Simulation summary

At the ωB97M-V/SMD//B3LYP-D4 with no outer waters level, [Ti(C$_{4}$H$_{5}$NO$_{4}$)(OH)$_{2}$(H$_{2}$O)](aq) (distorted octahedral, singlet, ligand bound by 1 amine N and 2 carboxyl O; ligand, in any protonation state: iminodiacetate) shows an intrinsic atomic orbital (IAO) charge of the Ti atom of 1.47 e, an intrinsic atomic orbital charge on the iminodiacetate ligand of -1.04 e, an average net charge per OH⁻ ligand from IAO population analysis of -0.32 e, an OH2 ligand group charge from intrinsic atomic orbital analysis of 0.20 e and an IAO charge on the most positive H of 0.446 e.

According to ωB97M-V/SMD//B3LYP-D4 with no outer waters, [TiO(C$_{2}$H$_{4}$NO$_{2}$)(OH)$_{2}$(H$_{2}$O)]⁻(aq) (distorted octahedral, singlet, ligand bound by 1 amine N and 1 carboxyl O; ligand, in any protonation state: glycinate) has an intrinsic atomic orbital (IAO) charge of the Ti atom of 1.34 e, an intrinsic atomic orbital charge on the glycinate ligand of -0.56 e, an average net charge per OH⁻ ligand from IAO population analysis of -0.53 e, an OH2 ligand group charge from intrinsic atomic orbital analysis of 0.06 e, an IAO-derived charge on the oxo (=O) ligand of -0.79 e and an IAO charge on the most positive H of 0.418 e.